DFT results

r2SCAN run on monoclinic Ba2 Cd2 Cu2 S5 (space group #12) finished: total magnetic moment per atom = 0.00 μB per atom
LDA run on monoclinic N6 Ta3 Y1 (space group #11) finished: total magnetic moment per atom = 0.00 μB per atom
r2SCAN run on rhombohedral Mg2 S8 Sc3 Ti1 (space group #166) (remark: the magnetic order is undecided) finished: total magnetic moment per atom = 0.07 μB per atom
r2SCAN run on Ba2Mg6Si3 (space group C2/m) finished: total magnetic moment per atom = 0.00 μB per atom
r2SCAN run on V2W5Mo5 (space group C2/m) finished: total magnetic moment per atom = 0.00 μB per atom
HSE06 run on gamma-B finished: total magnetic moment per atom = 0.00 μB per atom
r2SCAN+rVV10 run on rhombohedral Au4 Ca3 (space group #148) finished: total magnetic moment per atom = 0.00 μB per atom
r2SCAN+U run on orthorhombic Cu2 Fe1 O4 (space group #74) finished: total magnetic moment per atom = 0.00 μB per atom
r2SCAN+rVV10 run on hexagonal Nb3 S4 (space group #176) finished: total magnetic moment per atom = 0.00 μB per atom
HSE06+D3 run on tetragonal Ge1 Rb2 Te4 Zn1 (space group #121) finished: total magnetic moment per atom = 0.00 μB per atom
r2SCAN run on triclinic Hf1 K4 O4 (space group #2) finished: total magnetic moment per atom = 0.00 μB per atom
HSEsol run on triclinic As12 Ge8 Ir1 P4 Zn7 (space group #1) finished: total magnetic moment per atom = 0.01 μB per atom
r2SCAN run on Ba2AlSi (space group Amm2) (remark: the magnetic order is undecided) finished: total magnetic moment per atom = 0.19 μB per atom
r2SCAN run on CrRh5 (space group Cmmm) finished: total magnetic moment per atom = 0.16 μB per atom
r2SCAN+rVV10 run on rhombohedral C2 O6 Ti1 (space group #148) finished: total magnetic moment per atom = 0.00 μB per atom
r2SCAN run on cubic Ac1 Sr1 Zn2 (space group #225) finished: total magnetic moment per atom = 0.00 μB per atom